{"compound": "bare monoclinic HfO2(001)", "system": "surface Hf atom (bonded to 6 O, and to Cl of the adsorbate; 1.1 Å below the adsorbate-free surface's top heavy atom) beside reacted AlCl3 (split into AlCl2 (on Hf and O) and Cl (on Hf)), coverage 0.95 per nm²", "method": "r²SCAN on r²SCAN+rVV10 geometries", "remark": "the surface is metastable, as it has a lower form; other products may be lower", "Q_Bader of Hf (ground state) [e]": 2.62, "Q_Bader of Hf (final state, incl. core-hole charge) [e]": 2.74}